DFT results

ordered Sc0.125Al0.875N (Cm), interstitial silicon (Si_{i}), chemically ordered alloy by r2SCAN with HSE06 band edges (remark: a lower state may be missing; the guest may have taken a host atom's site; an unsure finite-size correction; the host's gap may be too narrow) -> (4+/3+) level relative to the valence band maximum 2.42 eV, (4+/3+) level's depth below the conduction band minimum 2.93 eV, (3+/2+) level relative to the valence band maximum 2.69 eV, (3+/2+) level's depth below the conduction band minimum 2.65 eV
reaction Ti(CH3)2Cp2(g) + 2 SiH2Cl2(g) → TiSi2(s) + 12/5 CpH(g) + 4/5 H2(g) + 4 HCl(g) by rev-vdW-DF2 (remark: this method missed its lab check, putting depositions too far uphill) -> electronic energy of reaction 4.05 eV, free energy of reaction, ΔG_r, at 200 °C and a partial pressure of 1 bar for each gas 1.15 eV, free energy of reaction, ΔG_r, at 300 °C and a partial pressure of 1 bar for each gas 0.61 eV, free energy of reaction, ΔG_r, at 400 °C and a partial pressure of 1 bar for each gas 0.08 eV
bare tetragonal W2N(001), of the β-Mo2N type, reaction aniline → C6H6N* + H* (by C-H scission, on the surface's metal atoms), in-plane cell area 1.46 nm² by rev-vdW-DF2//r2SCAN+rVV10 (remark: r2SCAN+rVV10 missed its lab check on barriers; its electronic state is in doubt; the slab has a lower form) -> ΔE‡ (from the adsorbed state) 0.57 eV, transition-state energy referenced to the reactants at infinite separation -2.48 eV
amorphous InGaZnO4, Zn atom (bonded to 3 O at 1.87 to 1.91 Å), defect-free, quenched sample 4 by r2SCAN with semicore states (remark: such values missed their lab check; a learned potential made the glass) -> ⁶⁷Zn quadrupole coupling constant (C_Q) 55.6 MHz